Simulation summary

| formula | space group | case | theory | remark | result |
|---|---|---|---|---|---|
| Pb atom inserted into amorphous Al2O3 | - | charge +2 e, most stable site in each amorphous cell, cell-averaged | DFT (r2SCAN) | this method missed its lab check; a learned potential made the glass | nearest-neighbour distance from Pb 2.25 angstrom |
| a single Cu adatom on bare TaC(100) | - | unreacted with the surface | RPBE | the same calculation in r2SCAN+rVV10 missed its lab check | energy gain on adsorption of an isolated atom, E(slab) + E(free atom) − E(adatom/slab) 1.76 eV |
| Si | Fd-3m, #227 | lattice Si atom given an initial recoil energy, [-0.17 -0.23 1] recoil in a 144-atom cell at 0 K, 4-fold Si coordination, launched 39° from the vector to a bonded neighbour, initial line of flight passing 1.5 Å from the Si atom 1.8 Å ahead | r²SCAN molecular dynamics | - | maximum displacement of the primary knock-on atom after a recoil of 6.91 eV 1.28 angstrom; maximum displacement of the primary knock-on atom after a recoil of 9.95 eV 2.30 angstrom; maximum displacement of the primary knock-on atom after a recoil of 11.9 eV 3.01 angstrom; maximum displacement of the primary knock-on atom after a recoil of 14.3 eV 3.39 angstrom; maximum displacement of the primary knock-on atom after a recoil of 17.2 eV 3.68 angstrom; maximum displacement of the primary knock-on atom after a recoil of 18.8 eV 4.07 angstrom |
| amorphous HfO2 (6.7 OH/nm²) after the reaction Ru(dmbd)(CO)3 → Ru(dmbd)(CO)2* + CO | - | reaction Ru(dmbd)(CO)2* + H2 → Ru(dmbd)(CO)(H2)* + CO, supercell area 1.19 nm², p_gas = 10 Pa | transition-state theory on rev-vdW-DF2//r²SCAN+rVV10 | not checked against measurements; a higher saddle may lie on the way; one patch of a glass that a learned potential made; the ligand could probably leave far faster unaided; the precursor's own reaction is doubtful; the saddle covers only part of the step; with estimated vibrations | log10 of the net turnover frequency in s⁻¹ at 150 °C, neglecting competing reactions -11.8; log10 of the net turnover frequency in s⁻¹ at 250 °C, neglecting competing reactions -8.5; log10 of the net turnover frequency in s⁻¹ at 350 °C, neglecting competing reactions -6.2; log10 of the net turnover frequency in s⁻¹ at 450 °C, neglecting competing reactions -4.6 |
| gaseous RuCl3 | - | name: ruthenium trichloride | ωB97X-D3(BJ) | - | shortest center-to-ligand Ru-Cl distance 2.157 angstrom; longest center-to-ligand Ru–Cl distance 2.199 angstrom; θ_min(Cl–Ru–Cl) 105 degrees; largest chlorine–ruthenium–chlorine bond angle 151 degrees |
| amorphous InGaZnO4 | - | O atom (bonded to 1 In and 2 Ga; 3.49 Å from the defect) at interstitial H (charge -1; as a hydroxyl; nearest metals Ga at 2.4 Å, Zn at 2.6 Å, In at 2.8 Å, Ga at 3.1 Å and Zn at 3.3 Å) | DFT (r2SCAN) | not checked against measurements; a learned potential made the glass; metals trap two of the electrons, and in HSE06 such forms are almost never as stable as charge +1; includes a lasting rearrangement of the glass; without the cell's charged background, about 0.2 eV higher per unit of positive charge; with the core hole its sign may differ | initial-state O 1s core-level shift (CLS) from the mean O binding energy in the defect-free film 0.43 eV; initial-state contribution to the O 1s binding energy shift, referenced to the same atom with no defect present 0.14 eV |
| C vacancy near the interface of SiO2 on 4H-SiC(11-20) | - | 3.8 Å inside the 4H-SiC as measured from interface 2, site with 4 bonds to Si | HISS | one site in one model; a nearby site is lower; a lower state of another sort isn't counted; includes a wider rearrangement of the stack; the same calculation in HSE06 missed its lab check | U_eff = E(q+1) + E(q−1) − 2E(q) at q = +1 -0.69 eV; U_eff = E(q+1) + E(q−1) − 2E(q) at q = 0 2.36 eV |
| MoOF2 adsorbed on Mo(110) | - | - | rev-vdW-DF2 | this method missed its lab check; some starts fell apart, so it may be short-lived | adsorption energy E_ads (negative = bound) -4.45 eV; E_f (vs. Mo(s), HF(g), H2O(g), H2(g)) -3.03 eV |
| γ-InSe | R3m | interstitial Mo | hybrid DFT (HSE06) | a lower state may be missing; less sure for a partly filled d or f shell; a charge may not be stable; this method missed its lab check | (+3/+2) charge transition level above the VBM 0.25 eV; (+3/+2) charge transition level below the CBM 0.91 eV |
| metal–insulator–metal stack (P42/nmc HfO2 (100) film, CoSi2 (001) electrodes with Si termination, short-circuited) | - | 8 cation planes thick, clamped to the polar phase's lattice, pseudocubic indices, fourfold axis in the plane along the polar phase's long axis, fluorite-type CoSi2 strained to fit the film, abrupt single-domain model | PBEsol with a finer k-mesh on r²SCAN+rVV10 geometries | not checked against measurements; the electrode is strained by up to 5.6%; the film's middle turned polar | relative energy (same capacitor with a polar film = 0) -2 meV per formula unit |
| TiO2 in its rutile form | - | (100) film strained 50% of the way to the lattice of RhO2, space group Pnn2 | DFT (PBEsol) | not checked against measurements | softest optical mode frequency at Γ (24 atoms per cell, LO-TO splitting not included) 51 1/cm; frequency of the hardest optical Γ mode in the 24-atom cell with no LO-TO correction 804 1/cm |
| SiI4* → SiI3* + I* on the Si-terminated TaSi2(10-12) surface | - | - | harmonic transition-state theory on rev-vdW-DF2 | this method missed its lab check on barriers; it probably has a faster way to split | log10(kf/s⁻¹) at 200 °C 12.4; log10(kf/s⁻¹) at 300 °C 12.4; log10(kf/s⁻¹) at 400 °C 12.4; log10 of the fraction of gas-phase collisions with the surface that lead to reaction at 300 °C 0.0 |
| Ge-doped monoclinic Hf0.5Zr0.5O2 (P21/c) with 3.12% of cation sites doped and uncompensated O vacancies on 3.12% of O sites | - | σ = 0, single SQS configuration, Zr16Hf15GeO62 | r²SCAN+rVV10 | - | mean BEC of Ge 1.00 e; mean BEC of Hf 5.17 e; mean BEC of Zr 5.27 e; mean BEC of O -2.63 e |
| Ir(111) slab with a p(2×2) array of O adatoms in threefold fcc positions (¼ monolayer) | - | surface Ir atom (bonded to 9 Ir, and to Co of the adsorbate; 1.2 Å below the adsorbate-free surface's top heavy atom; one of 2 alike) beside reacted dicobalt hexacarbonyl tert-butylacetylene (split into C10H10Co2O4 (on Ir), CO (on Ir and O) and CO2 (with O from the slab, with no bond to the surface)), adsorption density 0.98 nm⁻² | r²SCAN+rVV10 | other products may be lower | shortest Ir-Ir bond distance 2.66 angstrom; length of the longest iridium–iridium bond 2.73 angstrom; iridium–cobalt bond distance to the adsorbate 3.02 angstrom |
| 2-atom Sn cluster on the Co(0001) surface | - | not reacted with the substrate | RPBE | the same calculation in r2SCAN+rVV10 missed its lab check | energy of the heaped or upright form less the flat-lying form 2.10 eV |
| Al(111) surface carrying 4.8 adsorbed bromine atoms per nm², with no termination before adsorption | - | 0.83 nm² slab cell | r²SCAN+rVV10 | a rebuilt layer, which a real surface needn't reach | q_Al from Bader analysis before modification, averaged over surface Al that will bond to 1 added Br 0.01 e; ⟨q_Bader⟩ after modification, surface Al coordinated by 1 added Br 0.41 e; initial mean bond distance to back-bonded Al neighbours, intact bonds, for surface Al that takes up 1 added Br 2.835 angstrom; mean bond distance from surface Al carrying 1 added Br to its back-bonded Al neighbours, intact bonds, after modification 2.855 angstrom |
| Nb5Cu4Si4 | I4/m, #87 | at the r2SCAN equilibrium geometry | r²SCAN + Boltzmann transport with a constant mean free path | not checked against measurements | transverse Lorentz-force magnetoresistance Δρ/ρ (mean over three axes, B × MFP = 100 T nm) 2.7 %; transverse Lorentz-force magnetoresistance Δρ/ρ (mean over three axes, B × MFP = 1000 T nm) 60 %; orbital contribution to the longitudinal magnetoresistance at Bλ = 100 T nm, averaged over x, y and z 1.3 %; orbital contribution to the longitudinal magnetoresistance at Bλ = 1000 T nm, averaged over x, y and z 28 % |
| gaseous BiF3⁻ | - | doublet, anion of: bismuth trifluoride | ωB97X-D3(BJ) | - | zero-point energy 0.087 eV |
| amorphous oxide with a metal composition of In:Ga:Zn = 3:1:1 | - | In atom (with a share of the trapped electrons; neighbours O at 2.17, 2.17, 2.18 and 2.40 Å; nearest metal Zn at 2.75 Å; 1.66 Å from the defect) at an O vacancy (charge 0; the missing O was bonded to 2 In and 2 Zn; nearest metals In at 1.7 Å, Zn at 2.1 Å, In at 2.2 Å, Zn at 2.6 Å and Ga at 3.2 Å) | DFT (r2SCAN) | such values missed their lab check, which had only other elements; a learned potential made the glass | C_Q(¹¹⁵In) 205 MHz; EFG tensor asymmetry 0.48 |
| a-GaZnO (Ga:Zn = 1:1) | - | Zn atom (bonded to 4 O; 2.94 Å from the defect) at interstitial H (charge +1; as a hydroxyl; nearest metals Zn at 2.4 Å, Zn at 2.4 Å, Zn at 2.5 Å, Ga at 2.6 Å and Ga at 2.7 Å) | DFT (r2SCAN) | such values missed their lab check; a learned potential made the glass; includes a lasting rearrangement of the glass | electric quadrupole interaction constant C_Q(⁶⁷Zn) 20.6 MHz; EFG tensor asymmetry 0.71 |
| bare TiN(100) | - | reaction [C4H3S]* + Ru(EtCp)2 → EtCp* + [C4H3S]Ru(EtCp)* (Ru(EtCp)2 = bis(ethylcyclopentadienyl)ruthenium) at a full inhibitor layer of thiophene (bound by thiophene → C4H3S* + ½ H2; 3.9 per nm²), less one molecule per cell,, 1.78 nm² cell, gas at 10 Pa | transition-state theory on rev-vdW-DF2//r²SCAN+rVV10 | not checked against measurements; from a constrained structure, not a true saddle; the final products' energy is unknown; with estimated vibrations | log10 of the net turnover frequency in s⁻¹ at 150 °C, neglecting competing reactions -34.1; log10 of the net turnover frequency in s⁻¹ at 250 °C, neglecting competing reactions -27.8; log10 of the net turnover frequency in s⁻¹ at 350 °C, neglecting competing reactions -23.4 |
| SiCl3 adsorbed on the Si-terminated TiSi(210) surface (b < c < a) | - | - | RPBE//rev-vdW-DF2 | the same calculation in rev-vdW-DF2 missed its lab check | formation energy (gas-phase references: HCl, SiH4, H2) -2.63 eV |
| adsorbed CH3CH(CH3)NC(CH3)N on Al/Co-terminated CoAl(110) | - | - | rev-vdW-DF2 | - | total net Bader charge summed over the adsorbate atoms -1.32 e; adsorbate-induced work function change, one adsorbate per 0.91 nm² -1.17 eV; wavenumber of the stiffest harmonic adsorbate mode 3041 1/cm |
| 3C-SiC | F-43m | Ru on Si's site, neutral, 1e20 defects/cm³ | HSE06 (partly with r²SCAN force constants) + T-matrix and Boltzmann transport | the same calculation in r2SCAN missed its lab check; from a small supercell, whose images affect the defect strongly | average phonon-defect scattering rate at 2 THz due to force-constant changes only 0.034 ns⁻¹; average phonon-defect scattering rate at 3 THz due to force-constant changes only 0.19 ns⁻¹; average phonon-defect scattering rate at 4 THz due to force-constant changes only 0.75 ns⁻¹; average phonon-defect scattering rate at 6 THz due to force-constant changes only 12 ns⁻¹; average phonon-defect scattering rate at 8 THz due to force-constant changes only 130 ns⁻¹; average phonon-defect scattering rate at 12 THz due to force-constant changes only 48 ns⁻¹ |